Task: estimate the HSE06 result for Cd4Si2O7F2 [P21/c].
Answer: calculated VBM–CBM gap 3.75 eV

Q: What does r2SCAN give for Na2Pd9Hg [P4/mmm]?
A: The modulus of elasticity in shear is 33 GPa and the Young's modulus is 90 GPa.

Q: What does r2SCAN give for the LaPtGa$_2$ (170) surface [Cmcm]?
A: The work function Φ is 3.03 eV.

Q: What does r2SCAN give for Ti$_7$MoN$_8$ [Fm$\bar{3}$m]?
A: The magnetic moment per atom is 0.00 Bohr magnetons per atom.

Task: estimate the r2SCAN result for spinel ZnV$_2$O$_4$ (remark: the magnetic order is undecided).
Answer: magnetic moment per atom 0.00 Bohr magnetons per atom

Task: estimate the HSE06 without dispersion (on r2SCAN+D4's structures) result for hexagonal Al2BiF3O3 [#185] (scheme: MBD-FI, parts: layers).
Answer: E$_{exf}$ (HSE06, no dispersion) 36.2 meV Å⁻²

Task: estimate the PBEsol result for the Cu$_2$Be$_3$B (11$\bar{2}$3) surface [R$\bar{3}$m].
Answer: work function Φ 4.73 eV

Task: estimate the HSE06 result for Ba$_9$Hg$_2$Te$_9$ [I4/mmm].
Answer: calculated minimum direct band gap 1.92 eV

Q: What does r2SCAN+rVV10 give for CsKZnPH [Cmc2$_1$]?
A: The density ρ is 3.47 g/cm^3 and the cohesive energy is 2.30 eV per atom.

Q: What does r2SCAN+rVV10 give for Cu$_2$GaBTe$_4$ [I$\bar{4}$]?
A: The volume per atom is 24.1 Å³/atom.

Task: estimate the a learned potential (on structures that it relaxed and DFT didn't) result for Na$_2$NbF$_6$ [P$\bar{3}$1m] (ion: F, by: vacancy, directions: 1).
Answer: F vacancy migration barrier along the lowest-energy path (machine-learning potential) 0.02 eV

Q: What does r2SCAN+rVV10 give for Cs2ZnInBi2 [Ibam]?
A: The volume per atom is 38.0 Å³/atom.

Q: What does r2SCAN give for the Re$_3$Ir (10$\bar{1}$3) surface [P6$_3$/mmc]?
A: The work function Φ is 4.82 eV.

Task: estimate the r2SCAN result for RbSc$_{21}$Se$_{30}$ [C2/m].
Answer: E$_{form}$ -1.94 eV per atom

Task: estimate the HSE06 result for K$_{10}$H(CH$_3$)(CN$_2$)$_4$ [P$\bar{1}$].
Answer: calculated minimum direct band gap 4.71 eV

Q: What does r2SCAN give for Sn$_3$O$_4$F$_4$ [P$\bar{4}$m2]?
A: The clamped-ion permittivity ε$_∞$ computed with the r2SCAN functional is 3.16.

Task: estimate the PBEsol result for the ZrZn$_2$Al (211) surface [P4/mmm].
Answer: surface energy γ 1.99 J m-2

Q: What does HSE06 give for Zn$_2$PSe$_2$S [C2/m]?
A: The calculated VBM–CBM gap is 1.43 eV.

Q: What does r2SCAN+rVV10 give for dithallium selenide [P6$_3$/mmc]?
A: The E$_{form}$ is -0.39 eV per atom.
In the lab, Tl2Se (tetragonal, P4/n) shows a formation enthalpy of -93.3 kJ/mol (298 K).

Task: estimate the r2SCAN result for the Sc$_6$UN$_8$ (210) surface [Fm$\bar{3}$m].
Answer: surface energy γ 1.64 J m-2

Q: What does r2SCAN give for the CaCu$_2$ZrO$_4$ (110) surface [Pbcm]?
A: The surface energy γ is 0.78 J m-2.

Q: What does r2SCAN+U+rVV10 give for Cu2Si2O5 [Ccc2]?
A: The calculated minimum direct band gap is 2.68 eV.

Task: estimate the DD-r2SCANH with spin-orbit coupling result for CuZn$_2$AlTe$_4$ [I$\bar{4}$2m].
Answer: E$_g$^dir − E$_g$ (DD-r2SCANH) 0.00 eV

Task: estimate the r2SCAN+U result for CuAl$_3$O$_6$ [Cm].
Answer: modulus of elasticity in shear 99 GPa and Young's modulus 253 GPa

Q: What does r2SCAN give for YbGaAlSe$_2$S$_2$ [P4]?
A: The magnetic moment per atom is 0.00 Bohr magnetons per atom.

Task: estimate the r2SCAN result for Hf3Cd2B4 [P-3m1].
Answer: magnetic moment per atom 0.00 Bohr magnetons per atom

Task: estimate the r2SCAN result for Sc$_2$Hf$_3$N$_6$ [C2/m].
Answer: calculated VBM–CBM gap 0.90 eV

Q: What does r2SCAN, initial state alone give for calcium ferrite-type CaAl$_2$O$_4$ [Pnma] (element: O)?
A: The mean initial-state O 1s core-level binding energy is 526.10 eV and the maximum O 1s BE difference between sites (initial-state estimate) is 0.55 eV.

Q: What does r2SCAN give for Sc$_5$CoGa$_2$ [Pbam] (remark: the magnetic order is undecided)?
A: The magnetic moment per atom is 0.00 Bohr magnetons per atom.

Q: What does r2SCAN+U give for Nb$_7$Cu$_3$Pb$_4$ [Immm]?
A: The magnetic moment per atom is 0.00 Bohr magnetons per atom.

Task: estimate the r2SCAN result for Ag$_7$Ga$_6$Te$_{13}$ [C2].
Answer: compression modulus 46 GPa

Task: estimate the r2SCAN+rVV10 result for CdBe$_2$Se$_3$ [Fdd2].
Answer: magnetic moment per atom 0.00 Bohr magnetons per atom